| formula | symmetry | system | theory | remark | result |
|---|---|---|---|---|---|
| hydroxylated (0001) surface of hexagonal La<sub>2</sub>O<sub>3</sub> with 10.0 OH groups per square nanometer | - | band of the bend of OH bonded to Hf and two La (the highest in wavenumber of 3 such; one mode per cell) at the reacting site after the step O-H* + HfCl4 → O-HfCl3* + HCl, cell area 1.2 nm² | PBEsol | not checked against measurements; one of several forms of this termination; the product may have lower forms | absolute IR intensity A per cell (E-field perpendicular to the surface) 35 km/mol |
| polar orthorhombic (Pca21) ZrO2 with Ce on 6.25% of the cation sites | - | (001) film at +2% biaxial strain, one quasi-random Zr30Ce2O64 cell, uniform polarization reversal with oxygen crossing the cation planes, through Pbcm | r2SCAN | not checked against measurements | switching barrier E<sub>b</sub> 157.5 meV per formula unit; energy difference between the reversed and initial states at fixed dopant positions -0.1 meV per formula unit; P<sub>s</sub> along c (ΔP/2) 74.0 μC/cm2 |
| hydrogenated amorphous SiC with 42 atomic percent hydrogen (simulated as Si<sub>40</sub>C<sub>44</sub>H<sub>60</sub>) | - | reaction Si-Si + HBr → Si-Br + H-Si of one molecule with one Si-Si bond, at one 2.31 Å bond picked as typical, with the attacked Si bonded to 1 H, 2 C and 1 Si, and the leaving Si to 2 C and 2 Si at angles of 103°, 113° and 114° to the bond, with the molecule beside it, before it reacts | r2SCAN+rVV10 | the glass is a bond-switching model | net Bader charge of the silicon atom under attack 1.89 e; QTAIM charge of the leaving Si atom 1.69 e; Bader charge of the bromine from the molecule -0.21 e; QTAIM charge of the transferred H atom 0.18 e |
| silicon (100) surface (2×1) whose dimers each carry one hydrogen atom and one OH group, with all the groups on the same side of the row | - | C atom (in a molecule with no bond to the surface; bonded to H and 2 C; one of 5 alike) of intact adsorbed aniline, adsorbed at a surface density of 0.85 × 10¹⁴ per cm² | HSE06 ΔSCF on r2SCAN+rVV10 geometries | not checked against measurements; the surface is metastable, as it has a lower form | core-level C 1s binding-energy shift relative to C bonded to H and 2 C in gaseous aniline, a mean over 5 such atoms -0.71 eV |
| GaSb (space group F-43m) doped with Mg to 1.1×10²¹ cm⁻³ (6.25% substitution of Ga) | - | periodic doping, neutral charge state, lattice vectors held at pristine r2SCAN+rVV10 values, SOC off | LAK on r2SCAN geometries | not checked against measurements | E<sub>VBM</sub> − E<sub>F</sub> 0.357 eV; E<sub>CBM</sub> − E<sub>F</sub> 1.164 eV |
| a single Ta adatom on Mo(100) | - | - | transition-state theory on r2SCAN+rVV10 with PBEsol's prefactor | this method missed its lab check on barriers; the slab's magnetism may be an artefact | surface-diffusion hop rate per path, lowest-barrier direction, 25 °C 1.4e-08 s⁻¹; surface-diffusion hop rate per path, lowest-barrier direction, 100 °C 0.00016 s⁻¹; surface-diffusion hop rate per path, lowest-barrier direction, 250 °C 7.4 s⁻¹; surface-diffusion hop rate per path, lowest-barrier direction, 400 °C 2800 s⁻¹ |
| trimolybdenum silicide | Pm-3n | substitutional La impurity at the Si site (La<sub>Si</sub>), chemical potentials bounded by the elemental phases or spontaneous vacancy formation, competing compounds not considered | optB86b-vdW on r2SCAN geometries | not checked against measurements | solution energy of La under Mo-rich conditions, relative to bulk La 4.82 eV; solution energy of La under Si-rich conditions, relative to bulk La 6.05 eV |
| H/In<sub>0.5</sub>Ga<sub>0.5</sub>P(001)-(2×2) | - | reaction Zn(C2H5)2(g) + H* → ZnC2H5* + C2H6(g) (exchange with a surface group; the molecule's C atom bonds to the surface group's H atom, and the rest of the molecule stays on the surface) at a surface P atom, one H atom on each surface dimer, 1.28 nm² cell | r2SCAN+rVV10 | its k-points omit Γ, so the gap may be too wide; one random arrangement of the alloy | slab LUMO energy relative to vacuum after the reaction step (any gaseous product removed) -3.15 eV |
| clean GaN(10-10) surface | - | etch step NF3(g) → 3 F (each on 1 Ga) + N (on 1 N), which frees N2, with the surface's Ga-N formed, and Ga-N and Ga-N parted (NF3 breaking its N-F bond), 0.99 nm² surface cell | r2SCAN+rVV10 | - | scissile F–N bond length in the transition structure 1.63 Å; lower bound for the imaginary wavenumber at the transition state 260 cm^-1 |
| one Ar atom on free-standing monolayer 1H-MoSe2 with one Se vacancy in the upper face | - | - | r2SCAN+rVV10 | r2SCAN+rVV10 missed its lab check on the few such cases measured | E<sub>ads</sub>,phys (upper side, < 0 if bound) -0.152 eV; adsorption energy (in its physisorption well on the way out below, negative if bound) -0.089 eV |
| β-Si3N4(0001) with 6.0 NH2 and 6.0 NH per nm² | - | band of the C-N stretch of N bonded to C and Mo (mixed with the rock of CH3 bonded to C; skeletal bend at C bonded to three C and N; the lower in wavenumber of 2 such; one mode per cell) at the reacting site after the step N-H* + Mo(NtBu)2(NMe2)2 → N-Mo(NtBu)2(NMe2)* + HNMe2, 1.5 nm² cell | PBEsol | not checked against measurements; the product may have lower forms | absolute IR intensity A per cell (E-field perpendicular to the surface) 1.6 km/mol |
| gaseous Ru(CO)(tBu-dad) | - | name: carbonyl(1,4-di-tert-butyl-1,4-diazabutadiene)ruthenium | PBE0-D3(BJ)//ωB97X-D3(BJ) | a ground state's spin is unsure | electronic energy of the triplet state with respect to the singlet state 0.17 eV |
| gallium monoarsenide | - | substitutional Nb impurity at the Ga site (Nb<sub>Ga</sub>), charge-state-specific ground-state geometry | HSE06 | - | ΔE^f (q = 0, hydrostatic, ΔV/V<sub>0</sub> = -1.5%) 57 meV; ΔE^f (q = 0, hydrostatic, ΔV/V<sub>0</sub> = +1.5%) -54 meV; strain-induced change in formation energy of the defect in charge state 0, most favourable orientation, (001) biaxial strain of -2% 76 meV; strain-induced change in formation energy of the defect in charge state 0, most favourable orientation, (001) biaxial strain of +2% -90 meV; E<sub>form</sub>(ε = -1%) − E<sub>form</sub>(ε = 0), uniaxial σ ∥ [110], q = 0, lowest-energy orientation 19 meV; E<sub>form</sub>(ε = +1%) − E<sub>form</sub>(ε = 0), uniaxial σ ∥ [110], q = 0, lowest-energy orientation -22 meV |
| NbSi2 | P6222 | Ag migration by the vacancy mechanism, on Si's site, paired with a vacancy of Si | PBEsol on r2SCAN geometries | not checked against measurements; activation energies built on it missed their lab check | energy barrier for migration parallel to [001] 0.91 eV; upper limit on the migration energy for diffusion in all three dimensions 1.18 eV; maximum saddle-point energy of the dopant-moving jumps, with the lowest dopant–vacancy pair as zero 0.54 eV |
| amorphous In-Ga-Zn-O (In:Ga:Zn = 10:1:1) | - | In atom (bonded to 6 O; to 5 O without the defect; 3.12 Å from the defect) at interstitial H (charge +1; as a hydroxyl; nearest metals In at 2.8 Å, In at 2.9 Å, In at 2.9 Å, In at 3.0 Å and In at 3.0 Å) | r2SCAN | such values missed their lab check, which had only other elements; a learned potential made the glass; includes a lasting rearrangement of the glass | ¹¹⁵In NQCC (C_Q) -219 MHz; electric field gradient asymmetry parameter 0.62 |
| Ge-for-Ga substitution at a Ga dangling bond with three N back-bonds near the interface of SiO<sub>2</sub> on polar Al<sub>0.25</sub>Ga<sub>0.75</sub>N surfaces | - | depth 0.5 Å in Al<sub>0.25</sub>Ga<sub>0.75</sub>N from interface 1 between metal-polar (0001) Al<sub>0.25</sub>Ga<sub>0.75</sub>N and SiO<sub>2</sub> | r2SCAN | one site in one model; the defect moves or rebonds away from this site; includes a wider rearrangement of the stack; the same calculation in HSE06 missed its lab check | +2/+1 trap level above the Al<sub>0.25</sub>Ga<sub>0.75</sub>N valence band edge 1.37 eV |